First-principles data

At the r²SCAN, intrinsic part, bands filled at 300 K level, HfTa11C6 (space group P-3m1) shows an unconventional spin Hall conductivity (r²SCAN, spin polarisation along the spin flow) of 82 ħ/e S/cm and a σSH (r2SCAN) of -1126 ħ/e S/cm. According to r²SCAN, intrinsic part, bands filled at 300 K, the Hf-Bi compound HfBi (space group No. 62) (remark: without its moments) has an unconventional spin Hall conductivity (r²SCAN, spin polarisation along the spin flow) of 385 ħ/e S/cm and a σSH (r2SCAN) of -445 ħ/e S/cm. According to r²SCAN, intrinsic part, bands filled at 300 K, the Ir-Pd-Ag compound IrPd2Ag (space group No. 166) has an unconventional spin Hall conductivity (r²SCAN, spin polarisation along the spin flow) of 440 ħ/e S/cm and a σSH (r2SCAN) of 674 ħ/e S/cm. According to r²SCAN, intrinsic part, bands filled at 300 K, InBi3 (space group Pm-3m) has an unconventional spin Hall conductivity (r²SCAN, spin polarisation along the spin flow) of 0 ħ/e S/cm and a σSH (r2SCAN) of 967 ħ/e S/cm. At the r²SCAN, intrinsic part, bands filled at 300 K level, Pt5Al2O4 (platinum aluminum oxide) (space group No. 160) shows an unconventional spin Hall conductivity (r²SCAN, spin polarisation along the spin flow) of 655 ħ/e S/cm and a σSH (r2SCAN) of 556 ħ/e S/cm. At the r²SCAN, intrinsic part, bands filled at 300 K level, Bi13Sb2 (bismuth antimonide) (space group No. 12) shows an unconventional spin Hall conductivity (r²SCAN, spin polarisation along the spin flow) of 91 ħ/e S/cm and a σSH (r2SCAN) of 878 ħ/e S/cm. At the r²SCAN, intrinsic part, bands filled at 300 K level, the Pt-Au-In-Bi compound PtAuInBi (space group No. 25) shows an unconventional spin Hall conductivity (r²SCAN, spin polarisation along the spin flow) of 414 ħ/e S/cm and a σSH (r2SCAN) of 9 ħ/e S/cm. At the r²SCAN, intrinsic part, bands filled at 300 K level, the Ac-Pt-Pb compound AcPtPb (space group No. 187) shows an unconventional spin Hall conductivity (r²SCAN, spin polarisation along the spin flow) of 564 ħ/e S/cm and a σSH (r2SCAN) of 474 ħ/e S/cm.